Calculated properties

hexagonal MgB2, (11-20) in-plane biaxial strain of -1.6% by DFT-PBEsol → εzz (z normal to the (11-20) plane) 0.327 %
Al3NP2 (P3m1), +0.8% biaxial strain in the (11-20) plane by DFT (r2SCAN) → εzz (z normal to the (11-20) plane) -0.566 %
T2-MgAl2C2, (11-20) in-plane biaxial strain of -1.6% by DFT-PBEsol → εzz (z normal to the (11-20) plane) 0.697 %
1T-LiTiS2, (11-20) in-plane biaxial strain of -0.8% by DFT-PBEsol → εzz (z normal to the (11-20) plane) 0.367 %
AlBP2 (No. 156), (11-20) in-plane biaxial strain of +1% by DFT-PBEsol → εzz (z normal to the (11-20) plane) -0.442 %
Al2PAs (P3m1), -2.4% biaxial strain in the (11-20) plane by DFT-PBEsol → εzz (z normal to the (11-20) plane) 1.893 %
w-BN (No. 186), (11-20) in-plane biaxial strain of +1.6% by DFT-PBEsol → εzz (z normal to the (11-20) plane) -0.309 %
GaAlN2 (P3m1), +1% biaxial strain in the (11-20) plane by DFT-PBEsol → εzz (z normal to the (11-20) plane) -0.609 %
NaNCO (No. 160), (11-20) in-plane biaxial strain of +2% by DFT (r2SCAN) → εzz (z normal to the (11-20) plane) -1.741 %
hexagonal Li3P (P63/mmc), +0.5% biaxial strain in the (11-20) plane by DFT-PBEsol → εzz (z normal to the (11-20) plane) -0.131 %
hexagonal TaB2, (11-20) in-plane biaxial strain of -2% by DFT-PBEsol → εzz (z normal to the (11-20) plane) 1.204 %
nickeline (NiAs), (11-20) in-plane biaxial strain of +2% by DFT-PBEsol → εzz (z normal to the (11-20) plane) -2.395 %